{"formula": "Mg2Cd2ZnTe5", "sg": "Cm", "case": "V(Te)^0 center (next to 1 Cd, 2 Mg and 1 Zn), 30-atom supercell, referenced to the pure elements", "xc": "PET-OMat-S (machine-learned potential)", "formation enthalpy [eV]": 2.9}
{"formula": "BiTeCl", "sg": "P63mc", "case": "neutral Li interstitial, under -1% of biaxial strain in the (0001) plane (on the ordered crystal's own axes), 24-atom cell, from the pure elements", "xc": "PBE+D3(BJ)", "formation enthalpy [eV]": -1.0}
{"formula": "2H-tungsten disulphide", "sg": "P6_3/mmc", "case": "S(i)^0 center, 24-atom host supercell, W-rich regime", "xc": "MACE-MPA-0 (machine-learned potential)", "remark": "doubtful: it includes the strain energy of another functional's geometry", "formation enthalpy [eV]": 3.8}
{"formula": "YB6 (yttrium hexaboride)", "sg": "Pm-3m", "case": "B(i)^0 center, 28-atom host supercell, Y-rich regime", "xc": "r2SCAN", "formation enthalpy [eV]": 4.4}
{"formula": "SnSi4C5", "sg": "P3m1", "case": "V(Si)^0 center (site 3 of 4), 30-atom supercell, referenced to the pure elements", "xc": "PBE+D3", "remark": "doubtful: it includes the strain energy of another functional's geometry", "formation enthalpy [eV]": 7.4}
{"formula": "ZrO2 (zirconium oxide)", "sg": "Pnma", "case": "He(i)^0 center, 24-atom host supercell, O-rich regime", "xc": "SevenNet-0 (machine-learned potential)", "remark": "doubtful", "formation enthalpy [eV]": 0.0}
{"formula": "antifluorite lithium sulphide", "sg": "Fm-3m", "case": "V(S)^0 center, 48-atom host supercell, S-rich regime", "xc": "PET-OMat-S (machine-learned potential)", "formation enthalpy [eV]": 4.9}
{"formula": "TaMoN2", "sg": "P63/mmc", "case": "neutral Ta-on-Mo antisite, 32-atom cell, from the pure elements", "xc": "PBE", "formation enthalpy [eV]": -1.2}